Within r²SCAN, an O atom (bonded to 3 In and 1 Zn; 2.91 Å from the defect) at an O vacancy holding two H (charge +2; as one H on metal and a hydroxyl; the missing O was bonded to 2 In and 1 Zn; nearest metals In at 2.1 Å, In at 2.1 Å, Zn at 2.6 Å, Zn at 3.6 Å and Zn at 3.6 Å) in InGaZnO$_{4}$ (amorphous, low density, 5.53 g/cm³) (remark: not checked against measurements; a learned potential made the glass; without the cell's charged background, about 0.2 eV higher per unit of positive charge; with the core hole its sign may differ) is found to have an initial-state O 1s core-level binding energy shift relative to the O average in the defect-free film of -0.01 eV and an O 1s binding energy shift in the initial-state approximation, relative to the same atom without the defect of 0.19 eV.